Computed values

BaAg2GeSe4 in No. 23 was studied in r²SCAN+rVV10, where its conduction-band density of states effective mass equals 0.44 m_e, its smallest principal value of the conduction-band effective mass tensor equals 0.37 m_e, its largest principal value of the conduction-band effective mass tensor equals 0.53 m_e, its CB to CB+1 separation ΔE at the CBM k-point equals 2.07 eV, its hole density-of-states effective mass equals 0.38 m_e and its smallest principal effective mass of holes equals 0.32 m_e.

In experiments on CdSnP2 (chalcopyrite, I-42d), the electron mass is 0.036 m_e (300 K). CdSnP2 (cadmium tin diphosphide) in No. 33 was studied in r2SCAN meta-GGA, where its conduction-band density of states effective mass equals 0.08 m_e, its smallest principal value of the conduction-band effective mass tensor equals 0.08 m_e, its largest principal value of the conduction-band effective mass tensor equals 0.10 m_e, its CB to CB+1 separation ΔE at the CBM k-point equals 0.48 eV, its hole density-of-states effective mass equals 0.69 m_e and its smallest principal effective mass of holes equals 0.31 m_e.

Within r2SCAN meta-GGA, clinoenstatite-type magnesium metagermanate is found to have a conduction-band density of states effective mass of 0.38 m_e, a smallest principal value of the conduction-band effective mass tensor of 0.37 m_e, a largest principal value of the conduction-band effective mass tensor of 0.41 m_e, a CB to CB+1 separation ΔE at the CBM k-point of 2.24 eV, a hole density-of-states effective mass of 3.18 m_e and a smallest principal effective mass of holes of 0.94 m_e.

Within r2SCAN meta-GGA, SnSiO4 in No. 88 is found to have a conduction-band density of states effective mass of 0.31 m_e, a smallest principal value of the conduction-band effective mass tensor of 0.30 m_e, a largest principal value of the conduction-band effective mass tensor of 0.33 m_e, a CB to CB+1 separation ΔE at the CBM k-point of 2.42 eV, a hole density-of-states effective mass of 11.30 m_e and a smallest principal effective mass of holes of 2.55 m_e.